DFT results

1. HgZnSe2 in P3m1, +1.6% biaxial strain in the (0001) plane: DFT-PBE energy difference ΔE with respect to the unstrained lattice 3.170 meV per atom, average of the two in-plane principal stresses (tension taken as positive) 1.287 GPa